With DFT (r2SCAN), we obtain for a neutral vacancy on the O sublattice (site 5 of 5) in TaNbO5 (Cc) (28 atoms/cell) a largest on-site spin moment of 0.404 μ_B.

Calculations on a freestanding sheet of HfTi2Te6 with HLE17 (remark: doubtful: the moment doesn't fit the electron count, so bands are partly filled on this k-mesh) yield a largest on-site spin moment of 0.217 μ_B.

With DFT (PBEsol), we obtain for a (010) slab of FeTa2O6 (C2/m) (d_slab = 5.6 Å) a largest on-site spin moment of 3.482 μ_B.

Calculations on a Si substitutional on P in a sheet of MgPSe3 (x_Si = 12.5%) with r2SCAN+D4 yield a largest on-site spin moment of 0.078 μ_B.